Computed values

hexagonal Nb3B2As (P6_3/mmc, No. 194)
functional: r²SCAN
4p orbital population per As atom (occupied states): 3.5
occupied As 4p band center relative to the Fermi level: -3.78 eV

cubic Pd2PtSb (F-43m, No. 216)
functional: r²SCAN
4d orbital population per Pd atom (occupied states): 9.4
occupied Pd 4d band center relative to the Fermi level: -2.84 eV
5d orbital population per Pt atom (occupied states): 9.1
occupied Pt 5d band center relative to the Fermi level: -3.43 eV
5s orbital population per Sb atom (occupied states): 1.6
occupied Sb 5s band center relative to the Fermi level: -10.46 eV

Sc4NiRh2Au (R-3m)
functional: r²SCAN
5d orbital population per Au atom (occupied states): 9.5
occupied Au 5d band center relative to the Fermi level: -5.64 eV

monoclinic CaCuZn (C2/m, No. 12)
functional: r²SCAN
3d orbital population per Cu atom (occupied states): 9.8
occupied Cu 3d band center relative to the Fermi level: -3.00 eV
3d orbital population per Zn atom (occupied states): 10
occupied Zn 3d band center relative to the Fermi level: -7.39 eV

La3PdO6 (R-3)
functional: r²SCAN
2p orbital population per O atom (occupied states): 4.8
centroid of the occupied O 2p PDOS (E_VBM = 0): -2.41 eV

monoclinic LiTlSrBr4 (P2_1/m, No. 11)
functional: r²SCAN+rVV10
6s orbital population per Tl atom (occupied states): 2.0
centroid of the occupied Tl 6s PDOS (E_VBM = 0): -3.14 eV
6p orbital population per Tl atom (occupied states): 0.8
4p orbital population per Br atom (occupied states): 5.7
centroid of the occupied Br 4p PDOS (E_VBM = 0): -1.27 eV

CeAgIBr4 (C2/m)
functional: r²SCAN+rVV10
4d orbital population per Ag atom (occupied states): 9.9
centroid of the occupied Ag 4d PDOS (E_VBM = 0): -2.15 eV
5d orbital population per Ce atom (occupied states): 2.0
4f orbital population per Ce atom (occupied states): 1.0
centroid of the occupied Ce 4f PDOS (E_VBM = 0): -0.86 eV
5p orbital population per I atom (occupied states): 5.1

orthorhombic Cs2ZrAg2Po4 (C222, No. 21)
functional: r²SCAN+rVV10
5p orbital population per Cs atom (occupied states): 6.0
centroid of the occupied Cs 5p PDOS (E_VBM = 0): -9.04 eV
4d orbital population per Zr atom (occupied states): 3.0
centroid of the occupied Zr 4d PDOS (E_VBM = 0): -1.92 eV
4d orbital population per Ag atom (occupied states): 9.8
centroid of the occupied Ag 4d PDOS (E_VBM = 0): -4.11 eV